First-principles data

With r2SCAN+rVV10, we obtain for the reaction Hf-O + NH3 → Hf-NH2 + H-O of one molecule with one Hf-O bond in a-Hf2Si2O5N2 (at one 2.02 Å bond picked for a low transition state, with the attacked Hf bonded to 6 O, and the leaving O to 2 Hf at an angle of 104° to the bond, with the molecule beside it, before it reacts) (remark: a learned potential made the glass; other bonds change too) a q_Bader(attacked Hf) of 2.64 e, a Bader charge on the leaving O atom of -1.26 e, a Bader charge q of the N from the incoming molecule of -1.41 e and an atoms-in-molecules (AIM) net charge of the transferred hydrogen of 0.52 e.